Computed values

Task: estimate the r²SCAN result for Ta on Ni's site in amorphous Ni50Ta50 (mean over sites) (remark: not checked against measurements; a learned potential made the glass; some hops end in hardly any well; only 1 site gave a value; sites were chosen for an easy hop of the host's atom).
Answer: energy barrier for hopping into an adjacent Ni vacancy 2.93 eV